First-principles data

According to vdW-DF-cx, tetragonal BaO$_2$ has a reciprocal of the direction-averaged inverse hole effective mass of 2.974 m_e.
According to GW (G₀W₀@PBE), WSeTe in P-3m1 (+2% biaxial strain in the (0001) plane, other dimensions held) has a calculated bandgap energy of 0.92 eV.
According to GGA-PBE, Cr4GaB2C in P63/mmc has an a of 2.901 Å and a lattice parameter c of 22.18 Å.
At the SevenNet-l3i5 (machine-learned potential) level, Hf3Mo3Sn2 in R32 shows a Hill shear modulus of 45.95 GPa, a Young's modulus (Voigt–Reuss–Hill average) of 124.7 GPa, a single-crystal elastic constant C11 of 200.6 GPa, a single-crystal elastic constant C12 of 111.8 GPa, a single-crystal elastic constant C13 of 119.1 GPa and a single-crystal elastic constant C33 of 212.1 GPa.
According to GGA-PBE, TiCoNiSi$_6$ in P3m1 (uniaxial strain ε = -2% along [1$\bar{1}$00]) (remark: doubtful: the average over energy may be far from the value at the Fermi level itself, and can even change the other way) has a density of electronic states g(E) within roughly 0.2 eV on either side of the Fermi level of 0.247 states/eV per atom.
At the r2SCAN+rVV10 level, BaCaHf$_2$O$_6$ in I$\bar{4}$2m (remark: doubtful) shows a reciprocal of the direction-averaged inverse hole effective mass of 1.347 m_e.
At the HSE06 hybrid DFT level, MgTiS3 in P1 shows a calculated smallest direct gap of 0.963 eV.
According to SevenNet-0 (machine-learned potential), HfNbO4 in Cmmm has a lowest zone-center optical phonon frequency (negative if imaginary) of 60.96 cm^-1.
According to MACE-MPA-0 (machine-learned potential), Mg$_6$SnO$_7$ in R$\bar{3}$m (remark: without LO-TO splitting) has a maximum zone-center phonon frequency (no LO-TO splitting) of 602 cm^-1.
According to GGA-PBEsol, a sheet of Hf2Pt2Se3S5 (+1.5% biaxial strain in its plane) has a reciprocal of the direction-averaged inverse hole effective mass of 0.973 m_e, a strain energy per atom of 3.800 meV per atom and an average in-plane stress (tensile positive) of 1.155 N/m.
At the HSE06@PBE level, WMoS$_2$Te$_2$ in Cm ((100) biaxial strain, ε = +1.5%) shows a calculated smallest direct gap of 1.372 eV.
According to GGA-PBEsol, SnZn$_3$S$_4$ in Cmmm has an average volume per atom of 17.6 Å3/atom.